Substitutional aluminum on the gallium site (Al(Ga)) in wurtzite GaN was studied in DD-RSH-CAM, where its only stable charge state equals 0.00 e.
Substitutional phosphorus on the arsenic site (P(As)) in CuAu-ordered Ga0.5Al0.5As (ordered phase of the alloy) was studied in HSE06 hybrid DFT, where its only stable charge state equals 0.00 e.
Substitutional ruthenium on the tin site (Ru(Sn)) in tetragonal SnO was studied in HSE06 hybrid DFT (remark: this method missed its lab check), where its only stable charge state equals 0.00 e.
An interstitial oxygen atom (O(i)) in molybdenite (MoS2) (P63/mmc, #194) was studied in HSE06 hybrid DFT (remark: a further charge may be stable; a lower state may be missing; this method missed its lab check), where its only stable charge state equals 0.00 e.
Within DD-RSH-CAM, Y on In's site in wurtzite InN (P63mc) (remark: this method missed its lab check) is found to have an only stable charge state of 0.00 e.
Sn on Ge's site in diamond-cubic Ge (Fd-3m) was studied in HSE06 hybrid DFT (remark: this method missed its lab check), where its only stable charge state equals 0.00 e.
Substitutional arsenic on the antimony site (As(Sb)) in AlSb (F-43m, #216) was studied in DD-RSH-CAM, where its only stable charge state equals 0.00 e.
Substitutional sulfur on the selenium site (S(Se)) in 2H-MoSe2 was studied in HSE06 hybrid DFT, where its only stable charge state equals 0.00 e.
Within HSE06 hybrid DFT, an interstitial sodium atom (Na(i)) in α-Si3N4 (remark: the carriers may be the host's own; a lower state may be missing; a further charge may be stable; this method missed its lab check) is found to have an only stable charge state of 1 e.
Substitutional tin on the germanium site (Sn(Ge)) in zinc blende Ge0.5Si0.5 (F-43m, #216) was studied in HSE06 hybrid DFT, where its only stable charge state equals 0.00 e.
Co on Zn's site in zinc-blende ZnSe (F-43m) was studied in HSE06 hybrid DFT (remark: this method missed its lab check), where its only stable charge state equals 0.00 e.
Within HSE06 hybrid DFT, substitutional phosphorus on the antimony site (P(Sb)) in cubic GaSb is found to have an only stable charge state of 0.00 e.
Substitutional gadolinium on the gallium site (Gd(Ga)) in ZnInGaO4 (R3m, #160) was studied in r2SCAN with HSE06 band edges, where its only stable charge state equals 0.00 e.